HSE06 run on diamond cubic Si in Fd-3m, interstitial Zn, in the lowest form on its migration path (remark: the same calculation in r2SCAN missed its lab check) finished: isotropic elastic dipole in charge state 0 (positive for lattice expansion) = 6.3 eV